Calculated properties

| crystal | symmetry | case | functional | remark | result |
|---|---|---|---|---|---|
| alpha-quartz SiO<sub>2</sub> | P3<sub>2</sub>21 | F-vacancy pair (F<sub>O</sub>–V<sub>Si</sub>), charge -2, spin 1/2, about C1 symmetry, nucleus: O with 2 Si at 1.61 to 1.65 Å, 2.64 Å from the atom with the most spin | HSE | HSE06, which gave the structure, may spread the hole too far | isotropic ¹⁷O hyperfine coupling a -13.8 MHz; axial ¹⁷O hyperfine coupling b (A∥ = a + 2b) -2.45 MHz; quadrupole coupling eQVzz/h of ¹⁷O -5.68 MHz; field-gradient asymmetry η 0.17; net spin on the atom (in its Voronoi cell) 0.013 electrons; net s spin on the atom (in its PAW sphere) 0.002 electrons |
| m-HfO<sub>2</sub> | - | C-C pair (C<sub>O</sub>–C<sub>O</sub>), charge +1, spin 1/2, on the O site with 3 Hf at a mean 2.08 Å and the O site with 3 Hf at a mean 2.08 Å, about C1 symmetry, nucleus: O with 4 Hf at 2.13 to 2.30 Å, 2.73 Å from the atom with the most spin | r2SCAN on HSE06 geometries | in a test radical the isotropic part was over 25% off the all-electron value | isotropic ¹⁷O hyperfine coupling a -7.40 MHz; axial ¹⁷O hyperfine coupling b (A∥ = a + 2b) -2.27 MHz |